Calculated properties

PET-OMAD-S+D3(BJ) (machine-learned potential) gives WMo3S6Se2 (Cm) (+1.5% biaxial strain in the (100) plane) an average volume per atom of 17 Å3/atom.
rev-vdW-DF2 gives Sn2Bi2Te5 (R3m) an average volume per atom of 34 Å3/atom.
PBE predicts that W$_2$VCrN$_4$ (tungsten vanadium chromium nitride) (Pmm2) (uniaxial [100] strain of +1%) has an average volume per atom of 9 Å3/atom.
PBE gives Sc$_4$Sb$_2$O (I4/mmm) an average volume per atom of 20 Å3/atom.